Calculated properties

amorphous HfO<sub>2</sub> surface bearing 6.7 OH groups per nm², reaction O-[C4H12NSi]* + HfCp(NMe2)3 → O-Hf(C5H5)(NMe2)2* + [C4H12NSi]NMe2 (HfCp(NMe2)3 = (cyclopentadienyl)tris(dimethylamido)hafnium) at a full inhibitor layer of bis(dimethylamino)dimethylsilane (bound by SiMe2(NMe2)2 + H* → SiC4H12N* + C2H7N; 1.7 per nm²), 1.19 nm² periodic slab model
functional: r2SCAN+rVV10
remark: an unconfirmed saddle; one patch of a glass that a learned potential made; other bonds change too
d(Si–N) of the reacting pair at the TS: 2.60 Å
d(Hf–O) of the reacting pair at the TS: 2.64 Å
d(Si–O) of the reacting pair at the TS: 1.67 Å
d(Hf–N) of the reacting pair at the TS: 2.16 Å

amorphous SiO<sub>2</sub> surface bearing 4.1 OH groups per nm², reaction O-[C4H12NSi]* + HfCp(NMe2)3 → O-Hf(C5H5)(NMe2)2* + [C4H12NSi]NMe2 (HfCp(NMe2)3 = (cyclopentadienyl)tris(dimethylamido)hafnium) at a full inhibitor layer of bis(dimethylamino)dimethylsilane (bound by SiMe2(NMe2)2 + H* → SiC4H12N* + C2H7N; 2.1 per nm²), 1.45 nm² periodic slab model
functional: r2SCAN+rVV10
remark: an unconfirmed saddle; one patch of a glass that a learned potential made; the slab has a lower form
d(Si–N) of the reacting pair at the TS: 2.38 Å
d(Hf–O) of the reacting pair at the TS: 4.08 Å
d(Si–O) of the reacting pair at the TS: 1.79 Å
d(Hf–N) of the reacting pair at the TS: 2.22 Å